DFT results

As measured, Sc2O3 (Mn2O3 type, Ia-3) has a formation enthalpy of -1908.6 kJ/mol (298 K). With PBE, we obtain for A-type scandium oxide (remark: doubtful: it includes the strain energy of another functional's geometry) a formation energy per atom of -3.43 eV atom⁻¹.
With r2SCAN+rVV10, we obtain for neutral interstitial O (O_i) in FeBi2ScO6 (space group No. 146) (30-atom cell) (remark: not the ground state) a total spin magnetic moment of the cell of 15 Bohr magnetons and a largest atomic spin magnetic moment of 3.864 Bohr magnetons.